Sc2Ga2Al (P4/mbm) by r2SCAN → closest Ga–Ga contact distance 2.48 angstrom, nearest-neighbour Ga–Al distance 2.63 angstrom, nearest-neighbour Sc–Ga distance 2.79 angstrom
RaHf(BO3)2 (R-3c, rhombohedral) by r2SCAN → nearest-neighbour B–O distance 1.37 angstrom, nearest-neighbour Hf–O distance 2.07 angstrom, nearest-neighbour Ra–O distance 2.94 angstrom
C7H18Br2N4OPdS (P-1, triclinic) by r2SCAN+rVV10 → nearest-neighbour N–H distance 1.02 angstrom, nearest-neighbour H–C distance 1.08 angstrom, nearest-neighbour N–C distance 1.32 angstrom, nearest-neighbour O–S distance 1.51 angstrom, nearest-neighbour Pd–C distance 1.96 angstrom, nearest-neighbour H–Br distance 2.41 angstrom
K5LiGe2O7 (P21/c, monoclinic) by r2SCAN → nearest-neighbour Ge–O distance 1.74 angstrom, nearest-neighbour Li–O distance 1.91 angstrom, nearest-neighbour K–O distance 2.63 angstrom
Y4As2TeSe (P2/m, monoclinic) by r2SCAN+rVV10 → nearest-neighbour Y–As distance 2.82 angstrom, nearest-neighbour Y–Se distance 3.00 angstrom, nearest-neighbour Y–Te distance 3.06 angstrom
bismuth manganese oxide Bi3Mn2O7 (P21, monoclinic) by r2SCAN+U → nearest-neighbour Mn–O distance 1.92 angstrom, nearest-neighbour Bi–O distance 2.10 angstrom
uranium iron hydride UFeH6 (C2/m, monoclinic) by r2SCAN → nearest-neighbour Fe–H distance 1.55 angstrom, nearest-neighbour U–H distance 2.28 angstrom
intermetallic PtAu14Zn (Amm2, orthorhombic) by r2SCAN → nearest-neighbour Au–Zn distance 2.84 angstrom, closest Au–Au contact distance 2.85 angstrom, nearest-neighbour Pt–Au distance 2.85 angstrom
Bi2Pd3RhO8 (P-1) by r2SCAN → nearest-neighbour Pd–O distance 1.98 angstrom, nearest-neighbour Rh–O distance 2.01 angstrom, nearest-neighbour Bi–O distance 2.27 angstrom
NaLaPo2 (R-3m, rhombohedral) by r2SCAN+rVV10 → nearest-neighbour La–Po distance 3.30 angstrom, nearest-neighbour Na–Po distance 3.32 angstrom
lithium cadmium gallium sulfide LiCd2GaS4 (I-42m, tetragonal) by r2SCAN → nearest-neighbour Ga–S distance 2.29 angstrom, nearest-neighbour Li–S distance 2.47 angstrom, nearest-neighbour Cd–S distance 2.53 angstrom
C13H9IN2O6 (P-1, triclinic) by r2SCAN+rVV10 → nearest-neighbour C–I distance 2.09 angstrom
intermetallic V6Ga5 (P63/mmc, hexagonal) by r2SCAN → closest Ga–Ga contact distance 2.55 angstrom, closest V–V contact distance 2.55 angstrom, nearest-neighbour V–Ga distance 2.56 angstrom
titanium tin sulfide TiSnS4 (P2/m, monoclinic) by r2SCAN+rVV10 → nearest-neighbour Ti–S distance 2.44 angstrom, nearest-neighbour Sn–S distance 2.53 angstrom
intermetallic Pt2Cu3Zn (Cmmm, orthorhombic) by r2SCAN → nearest-neighbour Pt–Cu distance 2.59 angstrom, nearest-neighbour Pt–Zn distance 2.60 angstrom, closest Cu–Cu contact distance 2.63 angstrom
scandium tin carbide Sc9Sn3C2 (P-3m1, trigonal) by r2SCAN → nearest-neighbour Sc–C distance 2.24 angstrom, nearest-neighbour Sc–Sn distance 3.19 angstrom
intermetallic CaSc3Pt8 (R3m, rhombohedral) by r2SCAN → closest Pt–Pt contact distance 2.63 angstrom, nearest-neighbour Sc–Pt distance 3.04 angstrom, nearest-neighbour Ca–Pt distance 3.11 angstrom
intermetallic Nb3Fe2 (P4/mmm, tetragonal) by r2SCAN → nearest-neighbour Nb–Fe distance 2.68 angstrom, closest Nb–Nb contact distance 2.82 angstrom
lithium magnesium bromide LiMgBr3 (C2/m, monoclinic) by r2SCAN+rVV10 → nearest-neighbour Mg–Br distance 2.65 angstrom, nearest-neighbour Li–Br distance 2.66 angstrom
YB (P4/mmm) by r2SCAN → closest B–B contact distance 1.81 angstrom, nearest-neighbour Y–B distance 2.60 angstrom
NaPuWO4(SeO4) (I-4) by r2SCAN+U → nearest-neighbour Se–O distance 1.65 angstrom, nearest-neighbour W–O distance 1.79 angstrom, nearest-neighbour Pu–O distance 2.41 angstrom, nearest-neighbour Na–O distance 2.53 angstrom
actinium gallium oxide Ac3Ga6O14 (P321, trigonal) by r2SCAN → nearest-neighbour Ga–O distance 1.80 angstrom, nearest-neighbour Ac–O distance 2.49 angstrom
lithium praseodymium germanide LiPrGe (P-62m, hexagonal) by r2SCAN → nearest-neighbour Li–Ge distance 2.78 angstrom, nearest-neighbour Pr–Ge distance 3.08 angstrom
barium samarium indium telluride Ba2SmInTe5 (Cmc21, orthorhombic) by r2SCAN+rVV10 → nearest-neighbour In–Te distance 2.74 angstrom, nearest-neighbour Sm–Te distance 3.03 angstrom, nearest-neighbour Ba–Te distance 3.47 angstrom